First-principles data

Crystal	Space group	Method	Density [g/cm³]	Energy above competing phases [meV/atom]	Cohesive energy [eV/atom]	States at Fermi level [per eV per atom]
ReMn2B	Cmcm	r²SCAN	11.63	-2	5.30	0.32